Computed values

[r2SCAN-D4/SMD//B3LYP-D4] oxidation of the Ge–Ge bond in the Ge model cluster GeH(OH)2-GeH3 by aqueous H2O2, stepwise oxidation mechanism, 3 additional explicit waters, etchant concentration 1 mol/L (remark: this method missed its lab check; a lower path may exist; ωB97M-V's barriers for Ge and SiGe are far above those from measured etch rates): Gibbs free energy of activation ΔG‡ at 25 °C for the greatest climb from the reactants or any previously reached minimum = 91.5 kJ mol⁻¹, log₁₀(k_TST/s⁻¹) per bond (25 °C, [etchant] = 1 M) = -3.2
[B3LYP-D4/C-PCM with no outer waters] aqueous [Zn(C2H3O2)(OH)(H2O)3], trigonal bipyramidal, singlet, ligand bound by 1 carboxyl O; ligand, in any protonation state: acetate: highest harmonic frequency = 3835 cm-1
[HSE06 hybrid DFT] zinc blende GaAs in #216, migration of the Al interstitial, path: the lowest for long-range travel, charge +1 (remark: a rival form or path lies close; the same calculation in r2SCAN missed its lab check): volume of migration, defined as +∂Em/∂p = 4.4 Å³, dE_m/dε for in-plane biaxial strain, (001) plane (ε > 0 in tension) = -23 meV/%, (∂Em/∂ε)_min over orientations, uniaxial stress along [110], tension positive = -45 meV/%, maximum strain derivative of the migration barrier over orientations, uniaxial stress along [110] (tensile strain positive) = 23 meV/%
[RPBE//rev-vdW-DF2] reaction HI* + Cl* → HCl* + I* on Ru(0001) (remark: a lower minimum lies just before the saddle): transition-state energy relative to the separately adsorbed reactants = 0.16 eV